First-principles data

gas-phase dissociative electron attachment e⁻ + CuEt → Cu⁻ + C2H5 by B2GP-PLYP-D3(BJ)//ωB97X-D3(BJ) (remark: not checked against measurements) => 0 K thermochemical threshold energy 1.13 eV
the gas-phase dissociative ionization e⁻ + CF2ICF2I → CF2ICF2 + I⁺ + 2 e⁻, parent molecule: tetrafluoro-1,2-diiodoethane by PBE0-D3(BJ)//ωB97X-D3(BJ) => 0 K thermochemical threshold energy 12.42 eV
gas-phase dissociative ionization e⁻ + WCpH2 → WH2 + Cp⁺ + 2 e⁻ by PBE0-D3(BJ)//ωB97X-D3(BJ) (remark: not checked against measurements; a ground state's spin is unsure) => 0 K thermochemical threshold energy 12.41 eV
dissociative electron ionisation of isolated GeH3(NCO) (products: GeH3, NCO⁺, 2 e⁻) by PBE0-D3(BJ)//ωB97X-D3(BJ) (remark: not checked against measurements) => 0 K thermochemical threshold energy 15.84 eV
dissociative ionization of gas-phase POF3 by electron impact to give POF2⁺ + F + 2e⁻ by B2GP-PLYP-D3(BJ)//ωB97X-D3(BJ) (remark: not checked against measurements) => 0 K thermochemical threshold energy 16.00 eV
the gas-phase dissociative electron attachment e⁻ + MoHF5 → MoF5 + H⁻ by CCSD(T)//ωB97X-D3(BJ) (remark: not checked against measurements; some of this molecule's thresholds have a large triples correction) => 0 K thermochemical threshold energy 0.45 eV
gas-phase dissociative ionization e⁻ + Ti(NMe2)(OH) → Ti(NMe2)⁺ + OH + 2 e⁻ by r2SCAN-D4//ωB97X-D3(BJ) (remark: not checked against measurements) => 0 K thermochemical threshold energy 11.06 eV
gas-phase dissociative ionization e⁻ + TiF3(NMe2) → TiF2(NMe2) + F⁺ + 2 e⁻ by r2SCAN-D4//ωB97X-D3(BJ) (remark: not checked against measurements) => 0 K thermochemical threshold energy 23.59 eV
the gas-phase dissociative electron attachment e⁻ + Si2Me6 → SiMe2(SiMe3)⁻ + CH3 by PBE0-D3(BJ)//ωB97X-D3(BJ) (remark: not checked against measurements) => 0 K thermochemical threshold energy 2.62 eV
electron-induced heterolysis RuCl2(OH) → RuCl2⁺ + OH⁻ in the gas phase by ωB97M-V//ωB97X-D3(BJ) (remark: not checked against measurements; a ground state's spin is unsure) => 0 K thermochemical threshold energy 10.47 eV
gas-phase ion-pair formation e⁻ + SiPh(OMe)3 → SiPh(OMe)2⁺ + OCH3⁻ + e⁻ by PBE0-D3(BJ)//ωB97X-D3(BJ) (remark: not checked against measurements) => 0 K thermochemical threshold energy 9.30 eV
gas-phase DEA channel CHF2CF2CH2F + e⁻ → CHF2CF2CH2⁻ (as loosely bound fragments) + F, parent molecule: 1,1,2,2,3-pentafluoropropane by r2SCAN-D4//ωB97X-D3(BJ) (remark: not checked against measurements) => 0 K thermochemical threshold energy 2.60 eV
dissociation of an isolated ReF5 molecule into ReF4 and F⁻ upon capture of a free electron by PBE0-D3(BJ)//ωB97X-D3(BJ) (remark: not checked against measurements) => 0 K thermochemical threshold energy 0.76 eV
the gas-phase ion-pair formation e⁻ + PF5 → PF4⁺ + F⁻ + e⁻ by PBE0-D3(BJ)//ωB97X-D3(BJ) (remark: not checked against measurements) => 0 K thermochemical threshold energy 9.84 eV
dissociation of an isolated RuO3F2 molecule into RuO2F2 and O⁻ upon capture of a free electron by r2SCAN-D4//ωB97X-D3(BJ) (remark: not checked against measurements) => 0 K thermochemical threshold energy 1.27 eV
dissociative electron ionisation of isolated AlCl3(NH3) (products: AlCl3, NH3⁺, 2 e⁻) by ωB97M-V//ωB97X-D3(BJ) (remark: not checked against measurements) => 0 K thermochemical threshold energy 11.68 eV
gas-phase ion-pair formation e⁻ + Fe(C4H6)(CO)3 → Fe(CO)3⁻ + 1,3-C4H6⁺ + e⁻, ligand: butadiene by B2GP-PLYP-D3(BJ)//ωB97X-D3(BJ) (remark: not checked against measurements; the double hybrid and the other functionals disagree; a ground state's spin is unsure; spin-contaminated) => 0 K thermochemical threshold energy 10.91 eV
the gas-phase dissociative electron attachment e⁻ + InCl2(OSiH3) → InCl(OSiH3)⁻ + Cl by ωB97M-V//ωB97X-D3(BJ) (remark: not checked against measurements) => 0 K thermochemical threshold energy 0.39 eV
gas-phase dissociative ionization e⁻ + Hf(NMe2)3(OMe) → Hf(NMe2)2(OMe)⁺ + NMe2 + 2 e⁻ by PBE0-D3(BJ)//ωB97X-D3(BJ) (remark: not checked against measurements) => 0 K thermochemical threshold energy 9.37 eV
dissociative attachment of a free electron to RuClBr2 (gas phase, products RuBr2⁻ and Cl) by r2SCAN-D4//ωB97X-D3(BJ) (remark: not checked against measurements) => 0 K thermochemical threshold energy 0.32 eV
dissociative attachment of a free electron to SiH3SiH (gas phase, products Si(SiH3)⁻ and H) by PBE0-D3(BJ)//ωB97X-D3(BJ) (remark: not checked against measurements) => 0 K thermochemical threshold energy 1.20 eV
the gas-phase dissociative electron attachment e⁻ + HfH(NMe2) → Hf(NMe2) + H⁻ by PBE0-D3(BJ)//ωB97X-D3(BJ) (remark: not checked against measurements; the spin-orbit correction may lower a closed shell slightly too much) => 0 K thermochemical threshold energy 2.27 eV
gas-phase ion-pair formation e⁻ + AlEt2Cl → AlEt2⁺ + Cl⁻ + e⁻ by B2GP-PLYP-D3(BJ)//ωB97X-D3(BJ) (remark: not checked against measurements) => 0 K thermochemical threshold energy 7.70 eV
the gas-phase dissociative ionization e⁻ + Zr(O)H → ZrO + H⁺ + 2 e⁻ by B2GP-PLYP-D3(BJ)//ωB97X-D3(BJ) (remark: not checked against measurements; a ground state's spin is unsure) => 0 K thermochemical threshold energy 16.28 eV
the gas-phase dissociative ionization e⁻ + SiCl3(acac) → SiCl3 + acac⁺ (rearranged) + 2 e⁻, acac: acetylacetonato by ωB97M-V//ωB97X-D3(BJ) (remark: not checked against measurements) => 0 K thermochemical threshold energy 12.50 eV
dissociative attachment of a free electron to AsClBr (gas phase, products AsBr⁻ and Cl) by CCSD(T)//ωB97X-D3(BJ) (remark: not checked against measurements) => 0 K thermochemical threshold energy 1.65 eV
gas-phase ion-pair formation e⁻ + Hf(NMe2)2 → Hf(NMe2)⁺ + NMe2⁻ + e⁻ by CCSD(T)//ωB97X-D3(BJ) (remark: not checked against measurements; spin-contaminated) => 0 K thermochemical threshold energy 9.48 eV
the gas-phase dissociative ionization e⁻ + SbClBr2 → SbClBr + Br⁺ + 2 e⁻ by ωB97M-V//ωB97X-D3(BJ) (remark: not checked against measurements) => 0 K thermochemical threshold energy 14.37 eV
gas-phase ion-pair formation e⁻ + Zn(NEt2) → Zn⁺ + NEt2⁻ + e⁻ by ωB97M-V//ωB97X-D3(BJ) (remark: not checked against measurements) => 0 K thermochemical threshold energy 9.16 eV
the gas-phase dissociative ionization e⁻ + 4-ClC6H4NH2 → C6H5ClN (SMILES [NH]c1ccc(Cl)cc1) + H⁺ + 2 e⁻, parent molecule: 4-chloroaniline by ωB97M-V//ωB97X-D3(BJ) => 0 K thermochemical threshold energy 17.32 eV
gas-phase ion-pair formation e⁻ + GeH2(iBu) → GeH2⁻ + iBu⁺ (rearranged) + e⁻ by ωB97M-V//ωB97X-D3(BJ) (remark: not checked against measurements) => 0 K thermochemical threshold energy 7.34 eV
dissociative attachment of a free electron to CCl3I (gas phase, products CCl2I⁻ and Cl) by PBE0-D3(BJ)//ωB97X-D3(BJ) (remark: not checked against measurements) => 0 K thermochemical threshold energy 0.74 eV